First-principles data

| Compound | Case | Theory | Shortest interfacial Al-C bond, adsorbate Al to substrate C [Å] |
|---|---|---|---|
| AlCl3 on unpassivated TiC(100) | coverage 0.82 per nm², intact | vdW-DF2 | 2.03 |